Simulation summary

compound; symmetry; method; remark; result
Mg2HgZn2Te5; R3m; r2SCAN meta-GGA; -; directionally averaged hole effective mass (harmonic mean) 0.268 mₑ
trigonal AgCaScF₆; P3, #143; DFT (PBEsol); doubtful; directionally averaged hole effective mass (harmonic mean) 7.188 mₑ
AlGaSb2O8; P2; AK13; doubtful; directionally averaged hole effective mass (harmonic mean) 4.342 mₑ
BaSr2In3Sn3H3; R3; DFT (PBEsol); -; "directionally averaged hole effective mass (harmonic mean) 0.088 mₑ; Voigt–Reuss–Hill shear modulus 27.27 GPa; polycrystalline Young's modulus (Hill) 66.28 GPa; highest Γ-point phonon frequency of the simulation cell 1082 1/cm; enthalpy of mixing ΔH_mix from the P3m1 end members BaInSnH and SrInSnH -0.067 meV atom⁻¹; VRH Poisson's ratio 0.215"
MgLi2SnTe4; I-4; DFT (PBEsol); -; "directionally averaged hole effective mass (harmonic mean) 0.392 mₑ; Voigt–Reuss–Hill shear modulus 8.83 GPa; polycrystalline Young's modulus (Hill) 23.69 GPa; elastic stiffness constant C11 31.27 GPa; elastic stiffness constant C12 19.89 GPa"
hexagonal SrCaNI; P6₃mc, #186; r2SCAN meta-GGA; doubtful; directionally averaged hole effective mass (harmonic mean) 5.679 mₑ
hexagonal CsZnAs; P-6m2, #187; LAK; -; directionally averaged hole effective mass (harmonic mean) 0.195 mₑ
rhombohedral YAgOSe; R-3m, #166; AM05; -; directionally averaged hole effective mass (harmonic mean) 0.886 mₑ
monoclinic Ca₂CN₂I₂; C2/m, #12; GLLB-SC; doubtful; directionally averaged hole effective mass (harmonic mean) 0.928 mₑ
monoclinic Cd₂HgSeTe₂; C2, #5; DFT (PBEsol); -; "directionally averaged hole effective mass (harmonic mean) 0.428 mₑ; Voigt–Reuss–Hill shear modulus 16.72 GPa; polycrystalline Young's modulus (Hill) 43.70 GPa; VRH Poisson's ratio 0.307; longitudinal acoustic velocity (polycrystalline average) 2.837 km/s"
rhombohedral NaBiTe₂; R3m, #160; DFT-LDA; -; directionally averaged hole effective mass (harmonic mean) 0.533 mₑ
cubic ordered Li₃Sb₀.₇₅As₀.₂₅; Pm-3m, #221; DFT (PBEsol); -; "directionally averaged hole effective mass (harmonic mean) 0.288 mₑ; Voigt–Reuss–Hill shear modulus 29.55 GPa; polycrystalline Young's modulus (Hill) 69.40 GPa; highest Γ-point phonon frequency of the simulation cell 419.6 1/cm; enthalpy of mixing ΔH_mix from the Fm-3m end members Li₃Sb and Li₃As 7.053 meV atom⁻¹; VRH Poisson's ratio 0.174"